| formula | space group | case | theory | surface energy σ [J m-2] |
|---|---|---|---|---|
| monoclinic Ag2MgSiTeSe3 | Cm, #8 | (010) surface | DFT (r2SCAN) | 0.43 |
| stannite CuZn2InS4 | I-42m, #121 | (110) surface | r²SCAN+rVV10 | 0.69 |
| LiAg6F12 | R-3 | (12-32) surface | DFT (r2SCAN) | 0.31 |
| rhombohedral Zr2AsS | R3m, #160 | (01-18) surface | DFT (r2SCAN) | 0.94 |
| B3 aluminum arsenide | - | (110) surface | r²SCAN+rVV10 | 0.99 |
| tetragonal BaLaFeO4 | I4mm, #107 | (114) surface | DFT (r2SCAN) | 0.96 |
| Pr3GaGe3 | Imm2 | (112) surface | DFT (r2SCAN) | 0.88 |
| monoclinic PbSe3 | P21/m, #11 | (10-2) surface | r²SCAN+rVV10 | 0.26 |
| tetragonal Ag2InBSe4 | I-4, #82 | (110) surface | DFT (r2SCAN) | 0.30 |
| hexagonal Mg2Tl | P-62m, #189 | (30-32) surface | DFT (r2SCAN) | 0.59 |
| monoclinic Ba3Ag3Zn | C2/m, #12 | (20-1) surface | DFT (r2SCAN) | 0.36 |
| full-Heusler MgPd2Sb | - | (111) surface | DFT (r2SCAN) | 0.97 |
| CaAuIn2 | Cmcm | (130) surface | DFT (r2SCAN) | 0.77 |
| Zr3Hg | Pm-3n | (100) surface | DFT (r2SCAN) | 1.82 |
| Nb3Mo3AlSn | R3 | (10-10) surface | r²SCAN+rVV10 | 2.76 |
| tetragonal Ti4Ga5Al | P4/m, #83 | (100) surface | DFT (r2SCAN) | 1.69 |